formula & space group & system & theory & remark & γ_surf [J/m²] \\
\hline
(100)-oriented PtBiSe surface & #198 & - & RPBE & - & 0.3 \\
(101̄4)-oriented Sn₄P₃ surface & #166 & - & r2SCAN+rVV10 & - & 0.6 \\
(0001)-oriented 2Ha-TaSe₂ surface & - & - & r2SCAN+rVV10 & - & 0.2 \\
(100)-oriented Ti₇AlN₈ surface & #225 & - & DFT (r2SCAN) & - & 1.5 \\
(202̄1)-oriented Ru₃Zr₃Ge₂B surface & #189 & - & DFT (r2SCAN) & - & 2.2 \\
(201)-oriented W₂V₂TaSi₁₀ surface & #5 & - & DFT (r2SCAN) & - & 2.2 \\
(101̄0)-oriented PbPdLa surface & #189 & - & DFT (r2SCAN) & - & 0.9 \\
HfTi2N4 & Cmcm & (001) surface & DFT (r2SCAN) & - & 1.6 \\
Zr3N2 & R-3c & (11-20) surface & DFT-PBEsol & - & 2.5 \\
(021)-oriented ZnAg₂GeTeS₃ surface & #8 & - & DFT (r2SCAN) & - & 0.4 \\
(010)-oriented NdTeSe₂ surface & #63 & - & r2SCAN+rVV10 & - & 0.2 \\
(210)-oriented PdNbGe surface & #62 & - & DFT (r2SCAN) & - & 1.6 \\
(210)-oriented Co₇Fe₉ surface & #221 & - & r2SCAN+rVV10 & - & 3.3 \\
(101̄)-oriented AuPd₄B surface & #12 & - & DFT (r2SCAN) & - & 1.4 \\
(100)-oriented AlZn₈Si₇Sb₁₆ surface & #82 & - & DFT (r2SCAN) & - & 0.6 \\
(0001)-oriented Al₄ZnBa₃ surface & #186 & - & DFT (r2SCAN) & - & 0.5 \\
(111̄)-oriented BaLiB₃S₆ surface & #9 & - & DFT (r2SCAN) & - & 0.3 \\
(0001)-oriented InBiTeO₆ surface & #163 & - & DFT (r2SCAN) & - & 0.7 \\
(311)-oriented ZnNi₄Sc surface & #216 & NSP calculation & DFT (r2SCAN) & - & 2.1 \\
(100)-oriented InCuSiSe₄ surface & #82 & - & r2SCAN+rVV10 & - & 0.6 \\
(011)-oriented α-CuI₂O₆ surface & - & - & r2SCAN+U & - & 0.5 \\
(201̄)-oriented Bi₂Te₃ surface & #12 & - & r2SCAN+rVV10 & - & 0.1 \\
(011̄3)-oriented HgMgSeS surface & #156 & - & r2SCAN+rVV10 & may be polar & 0.6 \\
(111)-oriented Cu₃KS₂ surface & #12 & - & r2SCAN+rVV10 & - & 0.5 \\
(202̄1)-oriented NiCoAs₂ surface & #164 & - & DFT (r2SCAN) & - & 1.0 \\
KAg2SbS4 & I-42m & (101) surface & DFT (r2SCAN) & perhaps lowered by a distortion & 0.2 \\
Ti6C3O2 & C2/m & (001) surface & DFT (r2SCAN) & - & 1.9 \\
(011̄1)-oriented AlSc₂H₂ surface & #164 & - & DFT (r2SCAN) & - & 1.0 \\
Sn16(AsF3)(BF4)7F25 & Cm & (10-1) surface & r2SCAN+rVV10 & - & 0.2 \\
(110)-oriented OsMo₂B₂ surface & #58 & - & DFT (r2SCAN) & - & 3.0 \\
(107)-oriented Ni₅Fe₄ surface & #139 & - & DFT (r2SCAN) & - & 2.4 \\
(311)-oriented Mo₂CaO₄ surface & #227 & - & r2SCAN+U+rVV10 & - & 1.7 \\